Computed values

| crystal | space group | system | functional | remark | result |
|---|---|---|---|---|---|
| hexagonal La2O3 | P-3m1 | W on La's site | r2SCAN with HSE06 band edges | a further charge may be stable | most positive stable charge state 3 e; lower end of the stable charge-state range -3 e |
| rutile SnO2 | P42/mnm | Ca on Sn's site | DFT-HSE06 | the carriers may be the host's own; a charge may not be stable | most positive stable charge state 1 e |